Calculated properties

[r2SCAN+rVV10 with HSE06 band edges] Ga (010)/monolayer MoSe₂ (remark: this method failed a lab check: a barrier's change between two contacts, against spectra): Schottky barrier Φ_n = 0.674 eV, Schottky barrier Φ_p = 1.13 eV